Calculated properties

Within transition-state theory on r2SCAN+rVV10, the reaction HfCp(NMe2)3 → Hf(C5H5)(NMe2)2* + NMe2* (HfCp(NMe2)3 = (cyclopentadienyl)tris(dimethylamido)hafnium) at a full inhibitor layer of aniline (bound by aniline → C6H6N* + ½ H2; 2.7 per nm²) on bare tungsten(110) (supercell area 1.48 nm², p_gas = 10 Pa) (remark: not checked against measurements; a structure isn't fully relaxed; from a constrained structure, not a true saddle; the final products' energy is unknown; with estimated vibrations) is found to have a common logarithm of the net per-site reaction rate in s⁻¹ at 150 °C, competition from other reactions ignored of -44.5, a common logarithm of the net per-site reaction rate in s⁻¹ at 250 °C, competition from other reactions ignored of -37.4 and a common logarithm of the net per-site reaction rate in s⁻¹ at 350 °C, competition from other reactions ignored of -32.5.
Within transition-state theory on optB88-vdW//r2SCAN+rVV10, the reaction [C4H10O3Si]H* + RuO4 → [C4H10O3Si]ORuO2(OH)* at a full inhibitor layer of butyltrihydroxysilane (bound by Si(nBu)(OH)3 → SiC4H11O3* + ½ H2; 5.4 per nm²) on bare copper(111) (supercell area 1.48 nm², p_gas = 10 Pa) (remark: not checked against measurements; the reference layer relaxed to a lower form; with estimated vibrations) is found to have a common logarithm of the net per-site reaction rate in s⁻¹ at 150 °C, competition from other reactions ignored of -9.2, a common logarithm of the net per-site reaction rate in s⁻¹ at 250 °C, competition from other reactions ignored of -7.4 and a common logarithm of the net per-site reaction rate in s⁻¹ at 350 °C, competition from other reactions ignored of -6.7.
The reaction O-H* + Hf(NMe2)4 → O-Hf(NMe2)3* + HNMe2 (Hf(NMe2)4 = tetrakis(dimethylamido)hafnium) at a full inhibitor layer of butyltrihydroxysilane (bound by Si(nBu)(OH)3 + OH* → SiC4H11O3* + H2O; 4.2 per nm²), less one molecule per cell, on amorphous HfO2 with 6.7 OH per nm² (1.19 nm² cell, gas at 10 Pa) was studied in transition-state theory on r2SCAN+rVV10 (remark: not checked against measurements; one patch of a glass that a learned potential made; the inhibitors move aside, over an unknown barrier; the reference layer relaxed to a lower form; with estimated vibrations), where its common logarithm of the net per-site reaction rate in s⁻¹ at 150 °C, competition from other reactions ignored equals -29.8, its common logarithm of the net per-site reaction rate in s⁻¹ at 250 °C, competition from other reactions ignored equals -25.2 and its common logarithm of the net per-site reaction rate in s⁻¹ at 350 °C, competition from other reactions ignored equals -22.0.
Within transition-state theory on rev-vdW-DF2//r2SCAN+rVV10, the reaction Ru(C6H6)(chd) → C12H13Ru* + H* (by C-H scission; Ru(C6H6)(chd) = (benzene)(1,3-cyclohexadiene)ruthenium) on H/O/TiN(111) with a full O layer on the next-layer N sites and an H:O ratio of 1:3, H sitting on O (supercell area 0.93 nm², p_gas = 10 Pa) (remark: this method missed its lab check on sticking probabilities; a higher saddle may lie on the way; a structure isn't fully relaxed; other bonds change too; the product can fall back, so it assumes a further step that takes 1 s; with estimated vibrations) is found to have a common logarithm of the net per-site reaction rate in s⁻¹ at 150 °C, competition from other reactions ignored of -28.6, a common logarithm of the net per-site reaction rate in s⁻¹ at 250 °C, competition from other reactions ignored of -25.9, a common logarithm of the net per-site reaction rate in s⁻¹ at 350 °C, competition from other reactions ignored of -24.1 and a common logarithm of the net per-site reaction rate in s⁻¹ at 450 °C, competition from other reactions ignored of -22.8.
Within transition-state theory on optB88-vdW//r2SCAN+rVV10, the reaction [C6H5O3P]H* + Ru(EtCp)2 → [C6H5O3P]Ru(EtCp)* + EtCpH (Ru(EtCp)2 = bis(ethylcyclopentadienyl)ruthenium) at a full inhibitor layer of phenylphosphonic acid (bound by PhPO3H2 + OH* → PC6H6O3* + H2O; 3.4 per nm²) on amorphous SiO2 with 4.1 OH per nm² (1.45 nm² cell, gas at 10 Pa) (remark: not checked against measurements; from a constrained structure, not a true saddle; one patch of a glass that a learned potential made; the slab has a lower form; with estimated vibrations) is found to have a common logarithm of the net per-site reaction rate in s⁻¹ at 150 °C, competition from other reactions ignored of -19.1, a common logarithm of the net per-site reaction rate in s⁻¹ at 250 °C, competition from other reactions ignored of -16.1 and a common logarithm of the net per-site reaction rate in s⁻¹ at 350 °C, competition from other reactions ignored of -14.0.
The reaction MoOCl4 → MoOCl3* + Cl* on bare ruthenium(0001) (supercell area 1.01 nm², p_gas = 10 Pa) was studied in transition-state theory on optB88-vdW//r2SCAN+rVV10 (remark: r2SCAN+rVV10 missed its lab check on sticking probabilities; a lower, reacted state exists; an upper limit; no saddle was found), where its common logarithm of the net per-site reaction rate in s⁻¹ at 150 °C, competition from other reactions ignored equals 4.2, its common logarithm of the net per-site reaction rate in s⁻¹ at 250 °C, competition from other reactions ignored equals 4.2, its common logarithm of the net per-site reaction rate in s⁻¹ at 350 °C, competition from other reactions ignored equals 4.1 and its common logarithm of the net per-site reaction rate in s⁻¹ at 450 °C, competition from other reactions ignored equals 4.1.
The reaction N-H* + Ru(tmm)(CO)3 → N-Ru(CO)3(tmm·H)* (Ru(tmm)(CO)3 = tricarbonyl(trimethylenemethane)ruthenium) at a full inhibitor layer of pinacolborane (bound by HBpin + H* → BC6H12O2* + H2; 1.7 per nm²) on a-Si₃N₄ with an areal density of 4.3 per nm² for NH₂ and 4.3 per nm² for NH (supercell area 1.16 nm², p_gas = 10 Pa) was studied in transition-state theory on ωB97M-V//r2SCAN+rVV10 (remark: not checked against measurements; its edge-sharing tetrahedra may be unusually reactive; one patch of a glass that a learned potential made; the product can fall back, so it assumes a further step that takes 1 s; the slab has a lower form; with estimated vibrations), where its common logarithm of the net per-site reaction rate in s⁻¹ at 150 °C, competition from other reactions ignored equals -15.3, its common logarithm of the net per-site reaction rate in s⁻¹ at 250 °C, competition from other reactions ignored equals -14.9 and its common logarithm of the net per-site reaction rate in s⁻¹ at 350 °C, competition from other reactions ignored equals -14.7.
The reaction [C4H9S]* + Ru(tmm)(CO)3 → [C4H9S]Ru(tmm)(CO)2* + CO (Ru(tmm)(CO)3 = tricarbonyl(trimethylenemethane)ruthenium) at a full inhibitor layer of butanethiol (bound by BuSH → C4H9S* + ½ H2; 5.0 per nm²) on Mo(110), with half a layer of O in threefold hollows (2×1) (1.82 nm² cell, gas at 10 Pa) was studied in transition-state theory on optB88-vdW//r2SCAN+rVV10 (remark: not checked against measurements; from a constrained structure, not a true saddle; the final products' energy is unknown; with estimated vibrations), where its common logarithm of the net per-site reaction rate in s⁻¹ at 150 °C, competition from other reactions ignored equals -30.9, its common logarithm of the net per-site reaction rate in s⁻¹ at 250 °C, competition from other reactions ignored equals -25.3 and its common logarithm of the net per-site reaction rate in s⁻¹ at 350 °C, competition from other reactions ignored equals -21.4.